Computed values

Compound, Space group, Theory, Result
Tl2HgI2F2, "C2/m, monoclinic", r2SCAN+rVV10, exfoliation energy 17.8 meV/Å²; exfoliation energy 73 meV/atom; layer ionisation energy 5.75 eV
Zr2SiAsTe2, "P-4m2, tetragonal", r2SCAN+rVV10, exfoliation energy 25.7 meV/Å²; exfoliation energy 60 meV/atom; layer states at Fermi level 0.23 per eV per atom; layer work function 4.64 eV; layer thickness between outermost nuclei 6.93 Å
Ba3Pt, Cmcm, r2SCAN+rVV10, exfoliation energy 44.0 meV/Å²; exfoliation energy 259 meV/atom; layer states at Fermi level 0.67 per eV per atom; layer work function 2.63 eV; layer thickness between outermost nuclei 4.58 Å
SrMg2I6, C2/m, r2SCAN+rVV10, exfoliation energy 10.3 meV/Å²; exfoliation energy 57 meV/atom; exfoliation energy from a better stacking 10.9 meV/Å²; layer ionisation energy 6.82 eV
CuGeSe3, "P21/m, monoclinic", r2SCAN+rVV10, exfoliation energy 21.3 meV/Å²; exfoliation energy 105 meV/atom; layer states at Fermi level 0.23 per eV per atom; layer step in vacuum level 0.27 eV; layer thickness between outermost nuclei 3.09 Å
Pd2RhTe6, "P-31m, trigonal", r2SCAN+rVV10, exfoliation energy 41.0 meV/Å²; exfoliation energy 192 meV/atom; layer states at Fermi level 0.22 per eV per atom; layer work function 5.05 eV; layer thickness between outermost nuclei 2.92 Å
SnSiP, "Cmcm, orthorhombic", r2SCAN+rVV10, exfoliation energy 37.6 meV/Å²; exfoliation energy 90 meV/atom; layer states at Fermi level 0.20 per eV per atom; layer work function 3.74 eV; layer thickness between outermost nuclei 7.53 Å
C4H4CuN3O3, Pnma, r2SCAN+rVV10, exfoliation energy 21.2 meV/Å²; exfoliation energy 37 meV/atom; layer ionisation energy 5.16 eV; layer electron affinity 3.84 eV
MoO2, "R3m, rhombohedral", r2SCAN+U+rVV10, exfoliation energy 23.8 meV/Å²; exfoliation energy 54 meV/atom; layer ionisation energy 7.07 eV; layer electron affinity 6.18 eV
PdBrCl3, "P1, triclinic", r2SCAN+rVV10, exfoliation energy 14.6 meV/Å²; exfoliation energy 76 meV/atom; layer step in vacuum level 0.11 eV; layer thickness between outermost nuclei 3.48 Å
Sc3Te4, "R3m, rhombohedral", r2SCAN+rVV10, exfoliation energy 18.4 meV/Å²; exfoliation energy 39 meV/atom; layer states at Fermi level 0.36 per eV per atom; layer step in vacuum level 0.17 eV; layer thickness between outermost nuclei 10.29 Å
C6H4AgN5, "P-1, triclinic", r2SCAN+rVV10, exfoliation energy 14.6 meV/Å²; exfoliation energy 27 meV/atom; layer ionisation energy 5.44 eV; layer electron affinity 2.37 eV; layer thickness between outermost nuclei 5.55 Å
LiTl3S2, "C2/m, monoclinic", r2SCAN+rVV10, exfoliation energy 22.0 meV/Å²; exfoliation energy 71 meV/atom; layer ionisation energy 4.88 eV
FeRhSe2, "P-4m2, tetragonal", r2SCAN+rVV10, exfoliation energy 27.0 meV/Å²; exfoliation energy 95 meV/atom; layer states at Fermi level 0.27 per eV per atom; layer step in vacuum level 0.22 eV; layer thickness between outermost nuclei 3.17 Å
Ta2PdSe2S4, "C2/m, monoclinic", r2SCAN+rVV10, exfoliation energy 22.5 meV/Å²; exfoliation energy 77 meV/atom; layer states at Fermi level 0.16 per eV per atom; layer band overlap 0.42 eV; layer work function 5.39 eV
Bi2IrSe4Cl, C2/m, r2SCAN+rVV10, exfoliation energy 38.4 meV/Å²; exfoliation energy 221 meV/atom; layer ionisation energy 5.10 eV; layer electron affinity 4.05 eV
VPS4, "C2/m, monoclinic", r2SCAN+rVV10, exfoliation energy 16.7 meV/Å²; exfoliation energy 55 meV/atom; layer ionisation energy 5.88 eV; layer electron affinity 5.24 eV
HfGeSe4, "Cmc21, orthorhombic", r2SCAN+rVV10, exfoliation energy 21.6 meV/Å²; exfoliation energy 69 meV/atom; layer ionisation energy 5.34 eV
AuAsSe, "Cm, monoclinic", r2SCAN+rVV10, exfoliation energy 28.6 meV/Å²; exfoliation energy 164 meV/atom; layer step in vacuum level 0.11 eV
CuSbS2, "Pnma, orthorhombic", r2SCAN+rVV10, exfoliation energy 46.4 meV/Å²; exfoliation energy 132 meV/atom; layer ionisation energy 4.27 eV; layer electron affinity 3.67 eV
Sr3Pd, "Cmcm, orthorhombic", r2SCAN+rVV10, exfoliation energy 51.3 meV/Å²; exfoliation energy 283 meV/atom; layer states at Fermi level 0.74 per eV per atom; layer work function 2.79 eV; layer thickness between outermost nuclei 4.46 Å
NaPuBr4, "C2/m, monoclinic", r2SCAN+rVV10, exfoliation energy 9.9 meV/Å²; exfoliation energy 52 meV/atom; layer ionisation energy 6.13 eV
Fe2PdBr6Cl2, P-3, r2SCAN+U+rVV10, exfoliation energy 12.1 meV/Å²; exfoliation energy 41 meV/atom; layer ionisation energy 7.48 eV; layer electron affinity 6.28 eV
Gd2CCl2, "P-3m1, trigonal", r2SCAN+rVV10, exfoliation energy 14.1 meV/Å²; exfoliation energy 34 meV/atom; layer ionisation energy 5.95 eV; layer electron affinity 4.87 eV; layer thickness between outermost nuclei 6.25 Å
SrBi2Ta2O9, "Cmc21, orthorhombic", r2SCAN+rVV10, exfoliation energy 34.4 meV/Å²; exfoliation energy 37 meV/atom; exfoliation energy without relaxing the layer 44.6 meV/Å²; layer ionisation energy 5.05 eV
CsLiO, "Cmce, orthorhombic", r2SCAN+rVV10, exfoliation energy 15.5 meV/Å²; exfoliation energy 54 meV/atom; layer ionisation energy 1.97 eV; layer electron affinity 0.67 eV
Mo3SeBr7, "P3m1, trigonal", r2SCAN+U+rVV10, exfoliation energy 14.0 meV/Å²; exfoliation energy 64 meV/atom; layer step in vacuum level 0.21 eV; layer net moment 9 μB per formula unit; layer thickness between outermost nuclei 3.05 Å
RbPCl4, "C2/m, monoclinic", r2SCAN+rVV10, exfoliation energy 5.8 meV/Å²; exfoliation energy 17 meV/atom; exfoliation energy from a better stacking 8.6 meV/Å²; layer ionisation energy 6.24 eV; layer electron affinity 2.63 eV
NiGeS3, "Amm2, orthorhombic", r2SCAN+rVV10, exfoliation energy 10.9 meV/Å²; exfoliation energy 45 meV/atom; exfoliation energy from a better stacking 12.2 meV/Å²; layer step in vacuum level 0.34 eV
Nb2SiTe4, "P-1, triclinic", r2SCAN+rVV10, exfoliation energy 20.7 meV/Å²; exfoliation energy 74 meV/atom; layer ionisation energy 4.83 eV
C4H18Ca2Cl4O8, P21/c, r2SCAN+rVV10, exfoliation energy 23.0 meV/Å²; exfoliation energy 40 meV/atom; exfoliation energy without relaxing the layer 40.8 meV/Å²; layer ionisation energy 6.65 eV; layer electron affinity 0.99 eV
AgP3Se6, "C2, monoclinic", r2SCAN+rVV10, exfoliation energy 17.5 meV/Å²; exfoliation energy 62 meV/atom; layer ionisation energy 5.56 eV; layer electron affinity 4.02 eV